Calculated properties

r²SCAN predicts that ScN (Fm-3m, cubic) (tensile loading in the [110] direction, uniaxial stress state) (remark: not checked against measurements; approximate; only a few wavevectors were tested) has a true stress at the first instability (by a soft phonon) of 23.8 GPa and an engineering tensile strain at the first instability of 7.2 %.
r²SCAN gives BaF2 (Fm-3m, cubic) (fluorite phase, (111)[11-2] shear deformation with the remaining strain components free to relax) (remark: not checked against measurements; approximate; only a few wavevectors were tested) a true stress at the first instability (by a soft phonon) of 7.07 GPa and an engineering shear strain at the first instability of 27.2 %.
r²SCAN gives CuPd (Pm-3m, cubic) (tensile loading in the [100] direction, uniaxial stress state) (remark: not checked against measurements; approximate; only a few wavevectors were tested) a true stress at the first instability (by a soft phonon) of 1.28 GPa and an engineering tensile strain at the first instability of 3.0 %.
r²SCAN predicts that SiO2 (P41212) (α-cristobalite structure, in shear on (010) along [100], other stresses relaxed) (remark: not checked against measurements; approximate; only a few wavevectors were tested) has a true stress at the first instability (an elastic one) of 16.1 GPa and an engineering shear strain at the first instability of 53.3 %.
GGA-PBEsol gives Fe (Im-3m) (in tension along [110], other stresses relaxed) (remark: not checked against measurements; approximate; only a few wavevectors were tested) a true stress at the first instability (an elastic one) of 29.8 GPa and an engineering tensile strain at the first instability of 14.7 %.
r²SCAN gives MgAl2O4 (Fd-3m, cubic) (spinel-type structure, tensile loading in the [100] direction, remaining stresses relaxed to zero) (remark: not checked against measurements; approximate; only a few wavevectors were tested) a true stress at the first instability (by a soft phonon) of 23.5 GPa and an engineering tensile strain at the first instability of 15.1 %.
r²SCAN predicts that TaAl3 (I4/mmm) (D022 structure, in shear on (001) along [010], other stresses relaxed) (remark: not checked against measurements; approximate; only a few wavevectors were tested) has a true stress at the first instability (by a soft phonon) of 18.2 GPa and an engineering shear strain at the first instability of 21.4 %.